First-principles data

A Cl atom (bonded to Ga) of intact adsorbed GaCl3 on adsorbate-free Rh(111) (coverage 1.01 per nm²) was studied in r2SCAN+rVV10 (remark: at best metastable, as a reacted form is lower), where its Cl–Ga bond length equals 2.14 Å and its height above the topmost non-hydrogen atom of the adsorbate-free surface equals 4.1 Å.